With r²SCAN+rVV10, we obtain for neutral antisite aluminum on the iron sublattice in iron aluminum fluoride (FeAlF6) (P-31c) (vs. pure elements, 48 atoms/cell) (remark: doubtful: it includes the strain energy of another functional's geometry) a formation enthalpy of -4.8 eV.
Calculations on a neutral hydrogen interstitial defect in tantalum pentoxide (Ta2O5) (Cmcm) (in the oxygen-rich limit, using a cell of 42 atoms) with SCAN+rVV10 (remark: doubtful: it includes the strain energy of another functional's geometry) yield a formation enthalpy of 0.3 eV.
Calculations on neutral antisite tungsten on the rhodium sublattice (site 1 of 2) in Mg-W-Rh compound MgWRh6 (P4/mmm) (vs. pure elements, 32 atoms/cell) with r²SCAN+SOC (remark: doubtful: it includes the strain energy of another functional's geometry) yield a formation enthalpy of 0.7 eV.
With PBEsol, we obtain for a neutral Ti-on-Zn antisite in TiPd3Zn2 (P4/mmm) (24-atom cell, from the pure elements) a formation enthalpy of 0.1 eV.
With rev-vdW-DF2, we obtain for a neutral missing selenium atom in Cd4S3Se (Pm) (vs. pure elements, 32 atoms/cell) (remark: doubtful: it includes the strain energy of another functional's geometry) a formation enthalpy of 2.4 eV.
Calculations on a neutral Pd vacancy (site 3 of 5) in Pd12AuIn3 (P4/mmm) (32-atom cell, from the pure elements) with r²SCAN yield a formation enthalpy of 1.1 eV.
With MACE-MPA-0 (machine-learned potential), we obtain for a neutral N-on-C antisite in Hf2ZrC2N (P-3m1) (24-atom cell, from the pure elements) a formation enthalpy of -1.8 eV.
Calculations on a neutral missing niobium atom (site 4 of 4) in Nb2AsP (Cm) (vs. pure elements, 24 atoms/cell) with rSCAN (remark: doubtful: it includes the strain energy of another functional's geometry) yield a formation enthalpy of 4.1 eV.
Calculations on a neutral missing aluminum atom in barium silver aluminum selenide (BaAg2AlSe4) (I222) (vs. pure elements, 32 atoms/cell) with r²SCAN yield a formation enthalpy of 4.6 eV.
With PBEsol, we obtain for a neutral missing scandium atom (site 7 of 7) in Sc-Hf-Ti compound Sc14HfTi (Amm2) (vs. pure elements, 32 atoms/cell) a formation enthalpy of 2.2 eV.
Calculations on a neutral Cl-on-N antisite in VNCl4 (P-1) (36-atom cell, from the pure elements) with rVV10 yield a formation enthalpy of -0.7 eV.
Calculations on a neutral missing oxygen atom (site 3 of 4) in BaThP2O8 (C2/c) (vs. pure elements, 48 atoms/cell) with HSE06 yield a formation enthalpy of 4.9 eV.
With r²SCAN+SOC, we obtain for a neutral Hg interstitial in CdHgZn3Te5 (P1) (30-atom cell, from the pure elements) (remark: doubtful: it includes the strain energy of another functional's geometry) a formation enthalpy of 1.8 eV.
Calculations on a neutral S vacancy in Sc4SeS3 (Pm-3m) (32-atom cell, from the pure elements) with HSE06 (remark: doubtful: it includes the strain energy of another functional's geometry) yield a formation enthalpy of 3.9 eV.
With HSE06, we obtain for neutral antisite iron on the vanadium sublattice in Ti-V-Fe compound Ti2V3Fe (R-3m) (vs. pure elements, 24 atoms/cell) (remark: doubtful: it includes the strain energy of another functional's geometry) a formation enthalpy of 1.1 eV.
Calculations on neutral antisite zirconium on the tin sublattice in hafnium zirconium tin selenide (Hf2ZrSn2Se10) (P-3m1) (vs. pure elements, 45 atoms/cell) with r²SCAN+D3(BJ) yield a formation enthalpy of -2.7 eV.
With r²SCAN, we obtain for a neutral missing selenium atom in shandite-type Pd3Pb2Se2 (vs. pure elements, 28 atoms/cell) a formation enthalpy of 2.3 eV.
With BLYP, we obtain for a neutral missing bismuth atom (6-fold site) in a sheet of bismuth telluride (Bi2Te3) (in the bismuth-rich limit, using a cell of 30 atoms) (remark: doubtful: it includes the strain energy of another functional's geometry) a formation enthalpy of 2.2 eV.
Calculations on a neutral missing potassium atom in potassium tantalum bismuth oxide (K4Ta3BiO12) (Im-3m) (vs. pure elements, 40 atoms/cell) with PBEsol yield a formation enthalpy of 4.5 eV.
Calculations on neutral antisite copper on the strontium sublattice in strontium copper bismuth sulfide (SrCuBiS3) (Cmcm) (vs. pure elements, 36 atoms/cell) with PBEsol yield a formation enthalpy of 5.4 eV.
Calculations on a neutral missing arsenic atom (site 2 of 2) in Ga5As2Sb3 (Cm) (vs. pure elements, 30 atoms/cell) with r²SCAN+D3(BJ)-ATM (remark: doubtful) yield a formation enthalpy of 3.3 eV.
With WC, we obtain for a neutral missing antimony atom (site 3 of 4) in In3Al3P2Sb4 (P1) (vs. pure elements, 24 atoms/cell) (remark: doubtful: it includes the strain energy of another functional's geometry) a formation enthalpy of 1.8 eV.
With PET-OMat-S (machine-learned potential), we obtain for a neutral missing calcium atom in Ca-Zn-Ga-Al compound Ca2ZnGa4Al3 (P-4m2) (vs. pure elements, 30 atoms/cell) a formation enthalpy of 2.4 eV.
With MACE-MPA-0 (machine-learned potential), we obtain for a neutral missing titanium atom (15-fold site) in titanium platinum antimonide (Ti10PtSb5) (I422) (vs. pure elements, 32 atoms/cell) a formation enthalpy of 1.5 eV.
With r²SCAN, we obtain for a neutral missing silicon atom (site 3 of 4) in Sn2Si2Ge3 (P1) (vs. pure elements, 42 atoms/cell) (remark: doubtful: it includes the strain energy of another functional's geometry) a formation enthalpy of 2.7 eV.
With HSE06, we obtain for a neutral missing indium atom (site 3 of 4) in Mg-In-Ga compound Mg2In9Ga (P4/mmm) (vs. pure elements, 24 atoms/cell) (remark: doubtful: it includes the strain energy of another functional's geometry) a formation enthalpy of 0.4 eV.
Calculations on a neutral missing osmium atom in Cs2OsCl4Br2 (I4/mmm) (vs. pure elements, 36 atoms/cell) with optB88-vdW (remark: doubtful: it includes the strain energy of another functional's geometry) yield a formation enthalpy of 4.1 eV.
With HSE06, we obtain for a neutral Nb vacancy in Hf5NbN6 (P-6m2) (48-atom cell, from the pure elements) (remark: doubtful: it includes the strain energy of another functional's geometry) a formation enthalpy of 3.2 eV.
Calculations on neutral antisite molybdenum on the titanium sublattice in Ti-Mo compound TiMo7 (R-3m) (in the titanium-rich limit, using a cell of 32 atoms) with r²SCAN yield a formation enthalpy of 0.6 eV.
Calculations on a neutral carbon self-interstitial in titanium gallium carbide (Ti8GaC4) (I4/m) (vs. pure elements, 26 atoms/cell) with LDA (remark: doubtful: it includes the strain energy of another functional's geometry) yield a formation enthalpy of -0.5 eV.
With PET-OMat-S (machine-learned potential), we obtain for a neutral carbon interstitial defect in Ca-Ag-Ga compound Ca2AgGa5 (P2_1/m) (vs. pure elements, 32 atoms/cell) a formation enthalpy of 2.7 eV.
Calculations on a neutral lanthanum self-interstitial in Mg-La-Bi compound MgLa14Bi (P4/mmm) (vs. pure elements, 32 atoms/cell) with PBEsol yield a formation enthalpy of 1.2 eV.